ferroelectric orthorhombic HfO2, biaxially strained by -1.5% in the (001) plane by PBE → direction-averaged hole mass mh (harmonic mean) 2.012 m_0, strain energy per atom 7.715 meV per atom, mean biaxial stress (tension positive) -7.165 GPa
orthorhombic scandium tantalum oxide ScTaO4 [Cmmm] by LDA → direction-averaged hole mass mh (harmonic mean) 2.022 m_0
hexagonal ordered Sn0.5Si0.5C [P6_3mc], ε_[11-20] = -1.5%, uniaxial by LDA → direction-averaged hole mass mh (harmonic mean) 0.515 m_0
monoclinic silver copper oxide AgCu7O4 [C2/m] by PBE → direction-averaged hole mass mh (harmonic mean) 1.765 m_0
monoclinic Ga2Al2SiO8 [Cm], under biaxial strain of +1.5% in the (001) plane, other dimensions fixed by LDA → direction-averaged hole mass mh (harmonic mean) 3.474 m_0
monoclinic TiSi3O8 [C2] by PBEsol (remark: doubtful) → direction-averaged hole mass mh (harmonic mean) 2.773 m_0
trigonal calcium phosphide Ca3P2 [P-3m1] by LDA → direction-averaged hole mass mh (harmonic mean) 0.415 m_0
Ga6InN7 [R-3m] by PBEsol (remark: doubtful) → direction-averaged hole mass mh (harmonic mean) 0.637 m_0
monoclinic ScSbSeTe2 [P2_1/m] by PBE+D3(BJ) → direction-averaged hole mass mh (harmonic mean) 0.366 m_0
orthorhombic ordered W0.75Mo0.25S2 [Imm2] by PBE+D3(BJ) → direction-averaged hole mass mh (harmonic mean) 0.659 m_0
CrPS4 [C2/m], -0.75% biaxial strain in the (001) plane by rev-vdW-DF2 (remark: doubtful) → direction-averaged hole mass mh (harmonic mean) 1.126 m_0
HfTi3O8 [C2/m], +2.25% shear strain between [100] and [010] by optB88-vdW → direction-averaged hole mass mh (harmonic mean) 2.494 m_0, strain energy per atom 1.991 meV per atom, shearing stress 2.550 GPa